Simulation summary

Σ21 (4-21)[11-2] symmetric tilt grain boundary in rock-salt ZrN by DFT-PBEsol (remark: not checked against measurements) => specific grain boundary energy 2.443 J m⁻²
polar orthorhombic (Pca21) HfO2, (111) film at -3% biaxial strain, uniform polarization reversal with the polar and spacer layers swapping roles by r2SCAN+rVV10 (remark: not checked against measurements) => energy barrier for polarization reversal 48.2 meV per formula unit, switched charge density along c divided by two (P_s) 60.0 μC/cm2, spontaneous polarization P_s perpendicular to the film plane 36.2 μC/cm2
alpha-alumina, S on the O site (S_O), spin magnetic moments of 1 and 0 μB in charge states +5 and +4, respectively by DFT-HSE06 (remark: it has rearranged away from the named sites; an unsure charge correction; such barriers missed their lab check, and real ones can be far lower) => classical activation energy for hole capture at charge +4, from the CC diagram 0.04 eV, hole capture barrier from Marcus theory (initial charge state +4) 0.04 eV
AlN(0001) with 3/4 ML NH2 and 1/4 ML NH3 on the top-layer Al atoms, reaction N-H* + Ru(dmpd)2 → N-Ru(dmpd)* + Hdmpd (Ru(dmpd)2 = bis(2,4-dimethylpentadienyl)ruthenium), 1.00 nm² periodic slab model by ωB97M-V//r2SCAN+rVV10 (remark: r2SCAN+rVV10 missed its lab check on barriers; a lower path may exist; the polar slab has an unscreened field) => ΔE‡ (from the adsorbed state) 2.83 eV, apparent barrier (transition state vs. separated reactants) 1.98 eV